Computed values

| Formula | Space group | Case | Theory | Remark | Result |
|---|---|---|---|---|---|
| HfZrO4 (HZO) | Pc | complex formed by fluorine on the oxygen site and strontium on the hafnium site, polar orthorhombic phase, Hf and Zr in alternate (001) planes, charge 0, spin 1/2, on the O site with 2 Hf and 1 Zr at a mean 2.11 Å, about C1 symmetry, nucleus: Hf with 7 O at 2.09 to 2.19 Å, 2.12 Å from the atom with the most spin | HSE06 | this charge is never the stable one; the defect's images may have set the spin's place; the isotropic part lacks core polarization | ¹⁷⁷Hf HFC principal value Aii (lowest in magnitude) -14.1 MHz; hafnium-177 hyperfine interaction tensor eigenvalue with the middle absolute value -14.3 MHz; largest-magnitude principal value of the ¹⁷⁷Hf hyperfine tensor -15.6 MHz |
| GaSb (gallium antimonide) | F-43m | fully relaxed (110)[001] shear deformation | r²SCAN | - | shortest interatomic distance d(Ga–Sb) at the highest stress for pairs that were neighbours before straining 2.62 angstrom; maximum Ga–Sb bond length at peak stress (bonds as defined in the unstrained crystal) 2.91 angstrom |
| InGaZnO4 (IGZO) | P2/m | complex formed by nitrogen on the oxygen site and nitrogen on the oxygen site, Ga and Zn ordered in rows, charge -1, spin 1/2, on the O site with 2 Ga and 2 Zn at a mean 2.03 Å and the O site with 2 Ga and 2 Zn at a mean 2.03 Å, about C1 symmetry, nucleus: Zn with 1 N at 1.98 Å and 3 O at 1.98 to 2.01 Å, 1.98 Å from the atom with the most spin | DD-PBE0 on HSE06 geometries | - | CQ(⁶⁷Zn) -13.5 MHz; ∫(ρ↑ − ρ↓) dV over the atom's Voronoi cell 0.004 electrons |
| GaAs(110) (clean surface) | - | etch step *AsH + HF(g) → F (on 1 Ga) + *AsH-H (HF splitting its H-F bond; once the site has reacted with 1 HF), in-plane cell area of 1.35 nm² | RPBE//r2SCAN+rVV10 | not checked against measurements | E_act (adsorbed reactants → TS) 1.14 eV; ETS (relative to separated reactants) 0.71 eV; reverse activation barrier 0.47 eV |
| (101) surface of α-cristobalite SiO2 with 4.9 Q³ silanols/nm² | - | band of the scissor of NH2 bonded to Mo (one mode per cell) at the reacting site after the step O-MoOCl3* + NH3 → O-MoOCl2(NH2)* + HCl (earlier: MoOCl4 binds at O-H and loses Cl as HCl), simulation cell of 1.6 nm² | PBEsol | not checked against measurements; the product may have lower forms; rough, from few k-points | sum of the two in-plane components of the infrared intensity per cell 100 km/mol |
| a-HfO2 and a-SiO2 between two TiN(001) electrodes (+1.7 O/nm²) | - | Ti atom (bonded to 5 N at 2.05 to 2.25 Å and 1 Si at 2.87 Å; 1.9 Å from the defect's centre; in the electrode's outer plane against the amorphous SiO2) at an O vacancy (2.0 Å into the amorphous SiO2 from the electrode's outer plane) in a stack | PBEsol ΔSCF on r2SCAN geometries | atoms' shifts narrowly missed their lab check; one small model of the interface; the stack has a lower, rebuilt form | Ti 2p3/2 core-electron binding energy (CEBE) from the Fermi level, with one-line calibration to experiment 455.85 eV; Ti 2p binding energy shift with respect to the average peak position within the electrode without the defect 0.28 eV; Ti 2p ΔBE (initial-state part, ref. mean BE inside the electrode without the defect) 0.34 eV; ΔEB(Ti 2p), final-state component, with zero at the mean line inside the electrode of the defect-free stack -0.06 eV |
| monoclinic ZrO2 | P21/c | Pt on Zr's site, net spin 1 μB at charge +1 and 0 μB at charge 0 | HISS | - | mass-weighted atomic displacement between the relaxed +1 and 0 charge states 2.60 amu^½ Å; maximum ionic displacement between the +1 and 0 charge states 0.18 angstrom |
| Sb monomer at an A step (square microfacet) on Ru(0001) | - | - | transition-state theory on RPBE with PBEsol's prefactor | the same calculation in r2SCAN+rVV10 missed its lab check on barriers; the prefactor is assumed, and may be tenfold off | per-path rate constant for interlayer exchange down the step at 25 °C 0.068 s⁻¹; per-path rate constant for interlayer exchange down the step at 100 °C 34 s⁻¹; per-path rate constant for interlayer exchange down the step at 250 °C 41000 s⁻¹; per-path rate constant for interlayer exchange down the step at 400 °C 2.1e+06 s⁻¹ |